{"formula": "SrSnPb2", "sg": "P4/mmm", "xc": "PBEsol", "remark": "doubtful", "N(E) within ~0.4 eV of EF [states/eV per atom]": 0.495}
{"formula": "Fe3Co2Ni", "sg": "P4/mmm", "xc": "PBE", "magnetic moment [μB per atom]": 2.08}
{"formula": "rhombohedral LAO", "case": "neutral V_La, supercell of 40 atoms", "xc": "PBEsol", "remark": "doubtful: the moment doesn't fit the electron count, so bands are partly filled on this k-mesh", "net spin magnetic moment per cell [μ_B]": 1.666, "highest spin moment of any atom [μ_B]": 0.101}
{"formula": "NaCl-type calcium selenide(1 1 0)", "case": "film thickness 10.4 Å", "xc": "PBE0@PBE", "IP [eV]": 5.26}
{"formula": "silicon dioxide (SiO2)", "sg": "Pna21", "case": "(1 0 0)-oriented surface, film thickness 5.1 Å", "xc": "PBEsol", "remark": "doubtful: it includes the strain energy of another functional's geometry", "γ_surf [J/m^2]": 0.67, "experimental value": "SiO2 (amorphous): mean surface energy 0.26 J/m² (296 K, total surface energy, anhydrous, heat of solution)"}
{"formula": "B3 aluminium phosphide(1 1 0)", "case": "film thickness 3.9 Å", "xc": "HSE06", "IP [eV]": 6.58}
{"formula": "Si3C", "sg": "Pmn21", "xc": "MEAM (force field)", "atomic volume [Å3/atom]": 15.1}
{"formula": "Al3InN4", "sg": "P-43m", "case": "Fe substituting for In, 1 in 4", "xc": "mBJ", "computed largest spacing between adjacent energy levels near the Fermi level [eV]": 2.392, "computed E_LUMO − E_HOMO [eV]": 2.392}
{"formula": "YSc2N3", "sg": "P-3m1", "xc": "MACE-MPA-0 (machine-learned potential)", "atomic volume [Å3/atom]": 12.6}
{"formula": "ordered Sn0.5Ge0.5O2(1 0 0)", "sg": "Cmmm", "case": "film thickness 13.1 Å", "xc": "PBE", "computed band-gap energy [eV]": 0.70}
{"formula": "Cd2HgSTe2", "sg": "Imm2", "xc": "Stillinger-Weber (force field)", "lowest zone-centre optic mode frequency (negative when imaginary) [cm^-1]": 56.41}
{"formula": "h-MgO", "sg": "P63/mmc", "case": "(10-10) surface, 18.1 Å film", "xc": "LDA", "IP [eV]": 5.55, "experimental value": "MgO (Fm-3m): ionisation energy 6.7 eV (MIES)"}
{"formula": "Ga3Al2P4As", "sg": "Cm", "xc": "WC", "remark": "doubtful", "electron effective mass [m_e]": 0.34}
{"formula": "PdNiSi", "sg": "Amm2", "xc": "r2SCAN", "remark": "doubtful: it includes the strain energy of another functional's geometry", "formation energy per atom [eV/atom]": -0.54}
{"formula": "GeSb2Se4", "sg": "R3m", "case": "two-dimensional (2D) nanosheet, number of layers: 1", "xc": "LDA", "remark": "doubtful", "IP [eV]": 4.89}
{"formula": "Li4OI2", "sg": "I4/mmm", "case": "two-dimensional (2D) nanosheet, thickness of 3 layers", "xc": "HSE06@PBE", "electron affinity χ [eV]": 1.31}
{"formula": "HfTi2N3", "sg": "P-3m1", "case": "neutral V_Hf, supercell of 24 atoms", "xc": "revPBE", "N(E) within ~0.4 eV of EF [states/eV per atom]": 0.355}
{"formula": "silver tin diselenide (AgSnSe2)", "sg": "R-3m", "xc": "rSCAN", "N(E) within ~0.4 eV of EF [states/eV per atom]": 0.265}
{"formula": "ordered In0.4Al0.6As(1 0 0)", "sg": "Imm2", "case": "film thickness 6.2 Å", "xc": "LDA", "electron affinity χ [eV]": 4.92}
{"formula": "Mn3Ga(0001)", "sg": "P63/mmc", "case": "film thickness 4.0 Å", "xc": "LDA", "mean nearest-neighbor separation [Å]": 2.337, "film thickness (nucleus to nucleus) [Å]": 2.519, "shortest interatomic contact [Å]": 2.276}
{"formula": "ordered Ge0.5Si0.5O2(0 1 0)", "sg": "Cmmm", "case": "film thickness 15.3 Å", "xc": "HSE06@PBE", "electron affinity χ [eV]": 4.87}
{"formula": "Ca3GeS", "sg": "Pnma", "case": "N_S, x_N = 12.5%", "xc": "PBEsol", "remark": "doubtful", "net spin magnetic moment per cell [μ_B]": 0.491, "highest spin moment of any atom [μ_B]": 0.036}
{"formula": "MnP-type nickel monosilicide(1 0 0)", "case": "film thickness 7.7 Å", "xc": "PBEsol", "mean nearest-neighbor separation [Å]": 2.263, "film thickness (nucleus to nucleus) [Å]": 6.683, "shortest interatomic contact [Å]": 2.230}
{"formula": "Al2SbAs", "sg": "P-4m2", "xc": "MS2", "computed largest spacing between adjacent energy levels near the Fermi level [eV]": 1.110, "computed E_LUMO − E_HOMO [eV]": 1.110}
{"formula": "ordered GaP0.4As0.6(1 0 0)", "sg": "Imm2", "case": "film thickness 5.9 Å", "xc": "r2SCAN", "electron affinity χ [eV]": 4.83}
{"formula": "TaNiB2(0 0 1)", "sg": "Pnma", "case": "film thickness 8.1 Å", "xc": "r2SCAN", "computed band-gap energy [eV]": 0.00}
{"formula": "Na2SiO3", "sg": "Cmc21", "xc": "PBEsol", "remark": "doubtful: it includes the strain energy of another functional's geometry", "formation energy per atom [eV/atom]": -2.41, "experimental value": "formation enthalpy -363 kcal/mol (298 K)"}
{"formula": "ordered Ga0.25Al0.75Sb", "sg": "R3m", "case": "Ge_Sb (site 1 of 4), substituted fraction x = 1/16", "xc": "r2SCAN", "computed largest spacing between adjacent energy levels near the Fermi level [eV]": 0.919, "computed E_LUMO − E_HOMO [eV]": 0.000}
{"formula": "ordered PbS0.6Te0.4", "sg": "R-3m", "xc": "MACE-MPA-0 (machine-learned potential)", "lowest zone-centre optic mode frequency (negative when imaginary) [cm^-1]": -27.00}
{"formula": "o-hafnia", "sg": "Pca21", "case": "N_O (3-fold site), x_N = 12.5%", "xc": "PBEsol", "a-axis lattice constant [Å]": 5.211, "b-axis length [Å]": 5.019, "c-axis length [Å]": 5.065, "mean dopant–neighbour distance over the 3 closest atoms [Å]": 2.147, "ΔV_atom/V_atom [%]": 1.396}
{"formula": "CsCu2I3", "sg": "Cmcm", "case": "neutral Cs interstitial, 24-atom cell", "xc": "r2SCAN", "computed largest spacing between adjacent energy levels near the Fermi level [eV]": 1.357, "computed E_LUMO − E_HOMO [eV]": 0.000}
{"formula": "ordered Zr0.5Ti0.5S2(0 1 0)", "sg": "P21/m", "case": "film thickness 7.3 Å", "xc": "r2SCAN", "IP [eV]": 6.23}